- cobalt replacing nickel at a Σ9 (221)/[1-10] symmetrical tilt grain boundary in NiAl with the CsCl structure, solute concentration per unit boundary area: 4.06 nm⁻²: r2SCAN (remark: a lower structure may exist; the solute's site lies off the boundary plane) minimum Co–Al separation 2.42 angstrom, minimum Co–Ni separation 2.64 angstrom, q_Bader(Co solute) -2.03 e, change in grain boundary normal expansion with respect to the clean boundary -0.04 angstrom